Formula	Space group	Case	Theory	Remark	Top optical phonon [cm-1]
Hf2InC (hafnium indium carbide)	#166	-	HSE06	without LO-TO splitting	614
AlO6ScZn3	#160	-	MACE-MPA-0 (machine-learned potential)	without LO-TO splitting	636
AgAuCl6	#148	(0001) biaxial strain, ε = -0.5%	CHGNet 0.3.0 (machine-learned potential)	without LO-TO splitting	223
Au7Cu	#69	-	PBEsol	without LO-TO splitting	160
CaVO2	R-3m	-	CHGNet 0.3.0 (machine-learned potential)	not the ground state; without LO-TO splitting	432
Heusler AlNbRu2	-	+0.8% uniaxial strain parallel to [001]	HSE06	without LO-TO splitting	312
high-temperature Ge3Ru2	-	-	PBEsol	without LO-TO splitting	331
c-hafnium(IV) nitride	-	-3% uniaxial strain parallel to [110]	r2SCAN	without LO-TO splitting	713
Al6CuRu	#225	-	PET-OMAD-S (machine-learned potential)	without LO-TO splitting	408
Al5N2AsSb2	R3m	-	PBEsol	without LO-TO splitting	676
In2LuN4Sc	#166	-	r2SCAN	without LO-TO splitting	605
NiYZn4	#187	-	PBEsol	without LO-TO splitting	275
CuLi2	#139	-	PBEsol	without LO-TO splitting	359
BaBr5SbSr3	#44	(010) in-plane biaxial strain of -2.4%, no out-of-plane cell relaxation	PBEsol	without LO-TO splitting	167
Al2BrClS2	#8	(010) biaxial strain, ε = -1.2%	HSE06+D3	without LO-TO splitting	570
ilmenite-type ZnSiO3	R-3	-2.25% uniaxial strain along [1-100], other dimensions held	r2SCAN	without LO-TO splitting	820